First-principles data

| Crystal | Symmetry | System | Method | Remark | Total spin magnetic moment of the cell [μ_B] | max. atomic spin moment m_s [μ_B] |
|---|---|---|---|---|---|---|
| rhombohedral GaFeO3 | R32, #155 | In incorporated on the Ga sublattice, 1 out of 8 | PBEsol+U | not the ground state | 40 | 4.245 |